Computed values

self-supporting (110)-cut sheet of orthorhombic HfO2 (polar space group Pmn2_1, No. 31) made up of 5 layers of cations, indexed on a 3.4 × 5.1 × 3.8 Å cell, at -1.5% biaxial strain, bare by PBEsol on r2SCAN+rVV10 geometries (remark: not checked against measurements) -> surface energy (mean of both faces, relative to the equally strained crystal) 1.24 J/m², energy relative to the bulk monoclinic (P21/c) phase without strain 481.8 meV per cation, energy of the equally strained crystal that it was cut from relative to the bulk monoclinic (P21/c) phase without strain 131.7 meV per cation, magnitude of the difference between its faces' vacuum levels 0.00 eV